Simulation summary

According to RPBE, a normal Si–O bond near the SiO2/Ge interface on the (001) face (1.8 Å into the amorphous SiO2 from interface 1, total charge 0, reaction: Si-O + H2 → Si-H + H-O) (remark: one path at one site in one model; may include a change elsewhere in the stack; not checked against measurements) has an energy of the initial state with respect to the neutral site plus free H2 of 0.14 eV, a ΔETS vs. neutral site + H2(g) of 2.54 eV and a final-state energy relative to the isolated neutral site and gas-phase H2 of 1.40 eV.